DFT results

Mo3C2Si (P63/mmc) by r²SCAN+SOC => electronic DOS in a window of about ±0.4 eV centered on the Fermi energy 0.649 states/eV per atom
AgCdGaTe3(010) surface (Cm), 4.4 Å thick layer by WC => ionisation energy 5.1 eV
Sr2RhGa (R3m), (11-20) surface, 8.6 Å film by r²SCAN+D3(BJ) => computed band gap 0.0 eV
Hf2TiNbN4(11-20) surface (R3m), 7.8 Å thick layer by r²SCAN+D3(BJ) => vacuum work function 3.4 eV
Sn4SbAs3S2Te8 (Cm) by LDA (remark: doubtful: it includes the strain energy of another functional's geometry) => enthalpy of mixing ΔH_mix from the P-3m1 end members Sn2Sb2STe4 and Sn2As2STe4 3.210 meV per atom
Mn (Cmcm), neutral Mn vacancy (11-fold site), 24-atom cell by GGA-PBEsol => electronic DOS in a window of about ±0.4 eV centered on the Fermi energy 1.366 states/eV per atom, electron spin polarization in an energy window around E_F -0.32 %, total magnetization of the cell 1.728 μ_B, max. atomic spin moment m_s 1.217 μ_B
Zr2NbSe6, I-on-Se substitution (ISe) (next to 1 Nb and 2 Zr) in a sheet, site fraction 1/18 by GGA-PBEsol => ΔE_sub 0.2 eV
Rb4In2S5 (P-1), Zn-on-In substitution (ZnIn) (site 2 of 2), site fraction 1/8 by DD-r²SCANH => computed energy gap between occupied and unoccupied states 2.345 eV, total magnetization of the cell 1 μ_B, max. atomic spin moment m_s 0.404 μ_B
Y6NiIn2 (P-62m), Lu-on-Y substitution (LuY) (14-fold site), site fraction 1/18 by r²SCAN => ΔE_sub 0.0 eV
Zr2MnRh (P4/mmm), (110) surface, 9.0 Å film by MACE-MPA-0 (machine-learned potential) => surface formation energy 1.7 J/m^2
Rb2CdPb (Cmcm), In-on-Pb substitution (InPb), site fraction 1/8 by r²SCAN (remark: doubtful: the result may have an error that comes from the set-up or the analysis) => max. atomic spin moment m_s 0.135 μ_B
Hf3Zr2C4N (R-3m) by HSE => electronic DOS in a window of about ±0.4 eV centered on the Fermi energy 0.126 states/eV per atom